Calculated properties

| formula | space group | functional | result |
|---|---|---|---|
| orthorhombic LaYGa₂O₆ | Ibca, No. 73 | r2SCAN | mass per unit volume 5.90 g/cc; formation energy with respect to competing phases 35 meV/atom; cohesive energy 6.05 eV per atom |
| BaPdAl2O5 | Cmcm | r2SCAN | mass per unit volume 5.24 g/cc; formation energy with respect to competing phases 84 meV/atom; cohesive energy 5.69 eV per atom |
| monoclinic Mg₂NiP₂ | P2₁/m, No. 11 | r²SCAN+rVV10 | mass per unit volume 3.29 g/cc; formation energy with respect to competing phases 171 meV/atom; cohesive energy 3.67 eV per atom; density of states at the Fermi level 0.47 per eV per atom |
| CoNiGe | Pnma | r2SCAN | mass per unit volume 9.07 g/cc; formation energy with respect to competing phases 43 meV/atom; cohesive energy 4.55 eV per atom; density of states at the Fermi level 0.47 per eV per atom |
| cubic Zn₂Co₃MoS₈ | P4̄3m, No. 215 | r2SCAN | mass per unit volume 4.84 g/cc; formation energy with respect to competing phases 57 meV/atom; cohesive energy 4.02 eV per atom |
| monoclinic Mg₂Sc₂O₅ | Cm, No. 8 | r2SCAN | mass per unit volume 3.56 g/cc; formation energy with respect to competing phases 69 meV/atom; cohesive energy 6.25 eV per atom |
| LaMg2AsS5 | P21 | r²SCAN+rVV10 | mass per unit volume 3.64 g/cc; formation energy with respect to competing phases 43 meV/atom; cohesive energy 4.41 eV per atom |
| tetragonal IrI₂Br₂ | I4₁22, No. 98 | r²SCAN+rVV10 | mass per unit volume 6.44 g/cc; formation energy with respect to competing phases 49 meV/atom; cohesive energy 2.90 eV per atom |